Calculated properties

When Ca and Ti co-doped wurtzite GaN (16.7% and 16.7% of cation sites, respectively) (stress-free, one quasi-random Ga32Ca8Ti8N48 cell, single domain) is calculated with r²SCAN (remark: not checked against measurements), the piezoelectric stress coefficient e33 is 1.05 C m⁻², the piezoelectric stress coefficient e31 is -0.45 C m⁻², the piezoelectric stress coefficient e15 is -0.25 C m⁻² and the clamped-film piezoelectric coefficient e31,f is -0.91 C m⁻².
We ran HSE06 on wurtzite AlN with Li on 2.08% of the cation sites and Si on 4.17% of the cation sites (stress-free, one quasi-random Al45Si2LiN48 cell, single domain) (remark: not checked against measurements) and found that its piezoelectric stress coefficient e33 is 1.54 C m⁻², its piezoelectric stress coefficient e31 is -0.60 C m⁻², its piezoelectric stress coefficient e15 is -0.32 C m⁻² and its clamped-film piezoelectric coefficient e31,f is -1.05 C m⁻².
We ran LDA on Zn,O-codoped wurtzite Al0.67Sc0.33N with 2.08% of the cation sites occupied by Zn and 2.08% of the anion sites by O (stress-free, one quasi-random Al31Sc16ZnN47O cell, single domain) (remark: not checked against measurements) and found that its piezoelectric stress coefficient e33 is 3.18 C m⁻², its piezoelectric stress coefficient e31 is -0.85 C m⁻², its piezoelectric stress coefficient e15 is -0.27 C m⁻² and its clamped-film piezoelectric coefficient e31,f is -3.43 C m⁻².
When polar orthorhombic (Pca21) HfO2 with Al on 6.25% of the cation sites and compensating vacancies on 1.56% of the O sites ((111) film at +1% biaxial strain, one quasi-random Hf30Al2O63 cell, single domain, axis 1 the long one and 3 along the polarization as counted from fluorite) is calculated with r2SCAN+rVV10 (remark: not checked against measurements), the piezoelectric stress coefficient e33 is -1.34 C m⁻², the piezoelectric stress coefficient e31 is -2.23 C m⁻², the piezoelectric stress coefficient e32 is -1.65 C m⁻², the piezoelectric stress coefficient e15 is -0.41 C m⁻² and the piezoelectric stress coefficient e24 is 0.78 C m⁻².
We ran r2SCAN+rVV10 on Gd/Ta co-substituted Pca2₁ ZrO2 (Gd on 12.5% of cation sites, Ta on 12.5% of cation sites) (stress-free, one quasi-random Zr24Gd4Ta4O64 cell, single domain, axis 1 the long one and 3 along the polarization as counted from fluorite) (remark: not checked against measurements) and found that its piezoelectric stress coefficient e33 is -2.14 C m⁻², its piezoelectric stress coefficient e31 is -2.20 C m⁻², its piezoelectric stress coefficient e32 is -2.06 C m⁻², its piezoelectric stress coefficient e15 is -0.31 C m⁻² and its piezoelectric stress coefficient e24 is 0.79 C m⁻².
When Sc- and F-doped o-HfO2 (Pca2₁), Sc on 6.25% of cation sites and F on 3.12% of anion sites (stress-free, one quasi-random Hf30Sc2O62F2 cell, single domain, axis 1 the long one and 3 along the polarization as counted from fluorite) is calculated with PBEsol (remark: not checked against measurements), the piezoelectric stress coefficient e33 is -1.25 C m⁻², the piezoelectric stress coefficient e31 is -1.53 C m⁻², the piezoelectric stress coefficient e32 is -1.39 C m⁻², the piezoelectric stress coefficient e15 is -0.25 C m⁻² and the piezoelectric stress coefficient e24 is 0.61 C m⁻².
When polar orthorhombic (Pca21) Hf0.5Zr0.5O2 with Zn on 3.12% of the cation sites and compensating vacancies on 1.56% of the O sites (stress-free, one quasi-random Zr16Hf15ZnO63 cell, single domain, axis 1 the long one and 3 along the polarization as counted from fluorite) is calculated with r2SCAN+rVV10 (remark: not checked against measurements), the piezoelectric stress coefficient e33 is -1.39 C m⁻², the piezoelectric stress coefficient e31 is -1.53 C m⁻², the piezoelectric stress coefficient e32 is -1.67 C m⁻², the piezoelectric stress coefficient e15 is -0.21 C m⁻² and the piezoelectric stress coefficient e24 is 0.65 C m⁻².
We ran LDA on Hf0.5Zr0.5O2 (Pca2₁) doped with Ti at 6.25% of the cation sublattice ((001) film at +1% biaxial strain, one quasi-random Hf15Zr15Ti2O64 cell, single domain, axis 1 the long one and 3 along the polarization as counted from fluorite) (remark: not checked against measurements) and found that its piezoelectric stress coefficient e33 is -2.16 C m⁻², its piezoelectric stress coefficient e31 is -2.44 C m⁻², its piezoelectric stress coefficient e32 is -1.99 C m⁻², its piezoelectric stress coefficient e15 is -0.48 C m⁻² and its piezoelectric stress coefficient e24 is 0.66 C m⁻².
We ran r2SCAN+rVV10 on Zn and Si co-doped wurtzite AlN (8.33% and 8.33% of cation sites, respectively) ((0001) film at +2% biaxial strain, one quasi-random Al40Zn4Si4N48 cell, single domain) (remark: not checked against measurements) and found that its piezoelectric stress coefficient e33 is 1.79 C m⁻², its piezoelectric stress coefficient e31 is -0.45 C m⁻², its piezoelectric stress coefficient e15 is -0.18 C m⁻² and its clamped-film piezoelectric coefficient e31,f is -1.03 C m⁻².
We ran r2SCAN+rVV10 on polar orthorhombic (Pca21) HfO2 with Mg on 3.12% of the cation sites and compensating vacancies on 1.56% of the O sites ((001) film at 0% biaxial strain, one quasi-random Hf31MgO63 cell, single domain, axis 1 the long one and 3 along the polarization as counted from fluorite) (remark: not checked against measurements) and found that its piezoelectric stress coefficient e33 is -1.25 C m⁻², its piezoelectric stress coefficient e31 is -1.42 C m⁻², its piezoelectric stress coefficient e32 is -1.39 C m⁻², its piezoelectric stress coefficient e15 is -0.22 C m⁻² and its piezoelectric stress coefficient e24 is 0.61 C m⁻².
When wurtzite AlN with Mg on 8.33% of the cation sites and Zr on 8.33% of the cation sites ((0001) film at -1% biaxial strain, one quasi-random Al40Mg4Zr4N48 cell, single domain) is calculated with r²SCAN (remark: not checked against measurements), the piezoelectric stress coefficient e33 is 1.64 C m⁻², the piezoelectric stress coefficient e31 is -0.70 C m⁻², the piezoelectric stress coefficient e15 is -0.39 C m⁻² and the clamped-film piezoelectric coefficient e31,f is -1.27 C m⁻².
When wurtzite AlN with C on 2.08% of the anion sites and O on 2.08% of the anion sites (stress-free, Al48CN46O cell, single domain) is calculated with r2SCAN+rVV10 (remark: not checked against measurements), the piezoelectric stress coefficient e33 is 1.36 C m⁻², the piezoelectric stress coefficient e31 is -0.62 C m⁻², the piezoelectric stress coefficient e15 is -0.30 C m⁻² and the clamped-film piezoelectric coefficient e31,f is -1.01 C m⁻².
When lutetium-doped wurtzite AlN (16.7% of cation sites) ((0001) film at -1% biaxial strain, one quasi-random Al40Lu8N48 cell, single domain) is calculated with LDA (remark: not checked against measurements), the piezoelectric stress coefficient e33 is 1.74 C m⁻², the piezoelectric stress coefficient e31 is -0.77 C m⁻², the piezoelectric stress coefficient e15 is -0.42 C m⁻² and the clamped-film piezoelectric coefficient e31,f is -1.52 C m⁻².
When wurtzite AlN with Ca on 16.7% of the cation sites and Si on 16.7% of the cation sites ((0001) film at +3% biaxial strain, one quasi-random Al32Ca8Si8N48 cell, single domain) is calculated with r2SCAN+rVV10 (remark: not checked against measurements), the piezoelectric stress coefficient e33 is 1.69 C m⁻², the piezoelectric stress coefficient e31 is -0.33 C m⁻², the piezoelectric stress coefficient e15 is -0.12 C m⁻² and the clamped-film piezoelectric coefficient e31,f is -0.99 C m⁻².
We ran r²SCAN on polar orthorhombic (Pca21) Hf0.5Zr0.5O2 with N on 3.12% of the anion sites and compensating vacancies on 1.56% of the O sites ((001) film at +2% biaxial strain, one quasi-random Hf16Zr16O61N2 cell, single domain, axis 1 the long one and 3 along the polarization as counted from fluorite) (remark: not checked against measurements) and found that its piezoelectric stress coefficient e33 is -1.72 C m⁻², its piezoelectric stress coefficient e31 is -3.03 C m⁻², its piezoelectric stress coefficient e32 is -1.84 C m⁻², its piezoelectric stress coefficient e15 is -0.57 C m⁻² and its piezoelectric stress coefficient e24 is 0.46 C m⁻².
We ran r²SCAN on magnesium-doped wurtzite ZnO (16.7% of cation sites) ((0001) film at +3% biaxial strain, one quasi-random Zn40Mg8O48 cell, single domain) (remark: not checked against measurements) and found that its piezoelectric stress coefficient e33 is 1.91 C m⁻², its piezoelectric stress coefficient e31 is -0.44 C m⁻², its piezoelectric stress coefficient e15 is -0.36 C m⁻² and its clamped-film piezoelectric coefficient e31,f is -1.80 C m⁻².